3C-SiC in F-43m, +2.25% biaxial strain in the (110) plane by PBE -> computed band gap 1.21 eV; vs measured: unstrained SiC (β (cubic, diamond-type), F-43m): band gap 2.2 eV
tetragonal SnZrPb2O6 in P4/mmm by optB86b-vdW -> computed band gap 2.36 eV
Pb4Te3Se in Pm-3m, on the lattice of Ba4Te3Se by MACE-MPA-0 (machine-learned potential) -> softest optical mode frequency at q = 0 (negative if unstable) -95.87 cm^-1
WMoN2 in P-6m2, +1% biaxial strain in the (0001) plane by PET-MAD-S 1.6 (machine-learned potential) -> strain energy 3.264 meV per atom, average of the two in-plane principal stresses (tension taken as positive) 4.910 GPa